Compound  Space group  Method  Weighted surface energy γ̄ (Wulff shape) [J m-2]  Area fraction of the dominant facet family in the Wulff shape [%]  Wulff shape flatness  Elongation of the Wulff shape  ECS sphericity  5 nm particle formation energy [eV atom⁻¹]
KYZn<sub>4</sub>P<sub>4</sub>  No. 164  r2SCAN+rVV10  0.65  78  1.02  1  0.85  -0.612